formula	space group	method	E_f [eV per atom]
Y2Tc3Ru	P63/mmc	DFT-r2SCAN	-0.24
LiAu2	R-3m	DFT-r2SCAN	-0.33